Computed values

At the RPBE//r2SCAN+rVV10 level, a neutral N atom on As's site in clean (111)A surface of GaAs with 2×2 reconstruction (lateral cell area of 1.66 nm²) (remark: r2SCAN+rVV10 missed its lab check) shows a ΔE$_{seg}$ from atomic layer 6 to a fourfold site of atomic layer 2 (top layer = 1), negative if favourable of 0.02 eV, an energy of segregation from the sixth to the second atomic layer at a threefold site, negative when favourable of -0.16 eV and an energy of the atom in the fourth layer relative to the sixth layer of 0.15 eV.
According to HSE06-D3(BJ)//r2SCAN+rVV10, a neutral Te atom on As's site in clean (111)A surface of GaAs with 2×2 reconstruction (lateral cell area of 1.66 nm²) (remark: r2SCAN+rVV10 missed its lab check; may include the trapping of the dopant's carrier) has a ΔE$_{seg}$ from atomic layer 6 to a fourfold site of atomic layer 2 (top layer = 1), negative if favourable of -0.29 eV, an energy of segregation from the sixth to the second atomic layer at a threefold site, negative when favourable of -0.47 eV and an energy of the atom in the fourth layer relative to the sixth layer of -0.20 eV.